HfZrSi2O8 in Pm by DFT-PBE => mean distance from the Si site to its 5 nearest neighbours 1.750 Å